| crystal | system | theory | remark | result |
|---|---|---|---|---|
| a free-standing (-111) film of 6 cation layers cut from monoclinic (P21/c) ZrO2 | with 2 H2O taken up on each face, doped with 1 Ge for Zr per 44 Å² cell, dopants in the outermost cation layer | LDA on r²SCAN+rVV10 geometries | not checked against measurements | Ge solution energy with rutile GeO2 as reactant and monoclinic ZrO2 as product 0.420 eV per Ge |
| a free-standing (010) film of 6 cation layers cut from polar orthorhombic (Pca21) Hf0.5Zr0.5O2 | polar axis c, Hf and Zr in alternate planes, 2×1 cell, bare, doped with 1 Ge for Hf per 53 Å² cell, dopants in the middle layers | PBEsol on r²SCAN+rVV10 geometries | not checked against measurements | Ge solution energy with rutile GeO2 as reactant and monoclinic HfO2 as product 0.277 eV per Ge; magnitude of the change in the vacuum-level step ΔE_vac due to doping 0.23 eV |